We ran r2SCAN-L on Pb substituting for Nb (12-fold site) in Nb5Te4 (space group I4/m) (1 in 15) and found that its density of states within about 0.4 eV of the Fermi level is 0.586 states/eV per atom. We ran r2SCAN meta-GGA on the (010) surface of Rb4Hg2O (space group C2/m) (6.3 Å film) and found that its density of states within about 0.2 eV of the Fermi level is 0.596 states/eV per atom. We ran HISS on the (112̄0) facet of As1 K2 Pb2 Sb1 (space group P3m1, no. 156) (6.6 Å slab) (remark: doubtful: it includes the strain energy of another functional's geometry) and found that its surface energy is 0.35 J/m2. We ran r2SCAN meta-GGA on a neutral Se vacancy (site 2 of 2) in FeCo2NiSe6 (space group R3) (30-atom cell) and found that its mean outward shift of the defect site's first shell of neighbours is 0.058 Å and its largest shift of a host atom is 0.162 Å. When Pt1 Rh6 Ru17 (space group C2, no. 5) is calculated with HSE06 hybrid DFT, the density of states within about 0.4 eV of the Fermi level is 0.742 states/eV per atom. We ran rVV10 on a two-dimensional structure of S1 Se1 Zr1 (space group P2/m, no. 10) (4-layer slab) and found that its cleavage energy is 0.40 J/m2. When substitutional Au on the Ag site (AuAg) in Ag1 Mg4 Sr1 Zn2 (space group R3̄m, no. 166) (substituted fraction x = 1/4) is calculated with PET-MAD-S 1.6 (machine-learned potential), the substitution energy is -0.95 eV. We ran vdW-DF-cx on a neutral missing Ge atom (VGe) in ordered Sn₀.₁₂₅Ge₀.₂₅Si₀.₆₂₅ (space group I4̄2m, no. 121) (32 atoms per supercell, pure elements as reference) (remark: doubtful: it includes the strain energy of another functional's geometry) and found that its formation energy is 3.20 eV.